compound; space group; case; functional; remark; result
a-SiO2 (4.1 OH/nm²); -; "band of the rock of CH3 bonded to Si (the 2nd highest in wavenumber of 3 such; one mode per cell) at the reacting site after the step O-H* + O-SiMe2(NMe2)* → (O)2SiMe2* + HNMe2 (earlier: SiMe2(NMe2)2 binds at O-H and loses NMe2 as HNMe2), computational cell 1.5 nm² in area"; rev-vdW-DF2; "such values missed their lab check in r2SCAN+rVV10; one small patch, and a learned potential made the glass; the product may have lower forms"; harmonic wavenumber 730 cm-1
a-InGaZnO4 (6.9 OH/nm²); -; "band of the twist of CH2 bonded to C and N (mixed with the wag of CH2 bonded to C and N; the higher in wavenumber of 2 such; one mode per cell) at the reacting site before the step O-SiH2(NEt2)* + H2O → O-SiH2(OH)* + HNEt2 (earlier: SiH2(NEt2)2 binds at O-H and loses NEt2 as HNEt2), computational cell 1.2 nm² in area"; r2SCAN+rVV10; "such values missed their lab check in r2SCAN+rVV10; one small patch, and a learned potential made the glass"; harmonic wavenumber 1359 cm-1
cubic InP; #216; complex of an indium-site vacancy and an oxygen dopant on a phosphorus site, charge -2, C3v symmetry, local vibrational mode: the highest of 2, 2-fold degenerate; PBEsol at r2SCAN's lattice; the cell may be too small; harmonic wavenumber (64-site cell, one k-point) 400 cm-1
clean (2 × 1) Si(001) surface; -; band of the antisymmetric Ge-H stretch of GeH3 bonded to Si (one mode per cell) at the reacting site after the step GeH4(g) → GeH3* + H* (at the two atoms of one dimer (bare Si and bare Sn)), computational cell 2.4 nm² in area; rev-vdW-DF2; the product may have lower forms; harmonic wavenumber 2070 cm-1